Computed values

r²SCAN run on near-interfacial B_Si defect with H incorporated in SiO2-on-Si(001), 7.8 Å from interface 1 on the Si side (remark: one site in one model; shallow levels aren't counted) finished: charge state of lowest formation energy over the whole Si band gap = 0.00 e